First-principles data

formula; space group; case; method; remark; result
WPdNi4; #216; -; DFT (PBEsol); -; "isotropically averaged Drude plasma energy 2.478 eV; orientation-averaged ρλ product 17.99 10⁻¹⁶ Ω m²; Poisson's ratio νH in the Hill approximation 0.297; isotropic aggregate VP 5.906 km s⁻¹; speed of sound (shear waves, polycrystal) 3.172 km s⁻¹; elastic Debye temperature θD 465.0 K"
In4BN2Sb3; #160; -; r2SCAN meta-GGA; -; cell volume per atom 23 Å3/atom
beta-MoGe2; -; -; DFT (PBEsol); without LO-TO splitting; ω_max(Γ) 265 cm-1
Ni2AuGa; #123; -; DFT (PBEsol); -; K0 191 GPa
NaInHfF6; #149; -; r2SCAN0+SOC; -; calculated VBM–CBM gap 6.2 eV
Hf2WN3; #71; -; rev-vdW-DF2; doubtful: it includes the strain energy of another functional's geometry; heat of formation -1.3 eV per atom
CaHfSiO5; C2/c; -; r2SCAN+D3(BJ)-ATM; doubtful: it includes the strain energy of another functional's geometry; heat of formation -3.5 eV per atom
Cs4Si2AsP3; Cm; -; r2SCAN meta-GGA; -; heat of formation -0.6 eV per atom
ordered Hg0.25Cd0.75Se; #215; lattice parameters set to HgZn3Se4 values; DFT (PBEsol); -; frequency of the lowest Γ-point optical mode (negative values denote imaginary frequencies) -43.42 cm-1
Hf2NbC3; #164; uniaxial strain ∥ [0001]: +1.6%, transverse dimensions constant; DFT (PBEsol); -; frequency of the lowest Γ-point optical mode (negative values denote imaginary frequencies) 115.6 cm-1
BaTiP2O8; #164; -; SOGGA11; -; heat of formation -2.5 eV per atom
Co2SnPb3; #42; -; DFT (PBEsol); -; K0 95 GPa
ZrSn2S2Se4; P3m1; +1.2% uniaxial strain along [0001]; HSE06+D3(BJ); -; frequency of the lowest Γ-point optical mode (negative values denote imaginary frequencies) 23.53 cm-1
KRb3Br3ClF4; #38; -; r2SCAN meta-GGA; -; electron effective mass m* 1.36 m_e
Zr2CO; R-3m; -0.5% uniaxial strain along [0001]; OFR2; -; "density of states within about 0.2 eV of the Fermi energy 0.299 states/eV per atom; average electron speed at the Fermi level 6.745 10⁵ m/s; energy relative to the unstrained structure 0.285 meV atom⁻¹; uniaxial stress σ (positive in tension) -1.222 GPa"
Mg2Si2AsP3; #5; -; SCAN+rVV10; -; electron effective mass m* 0.34 m_e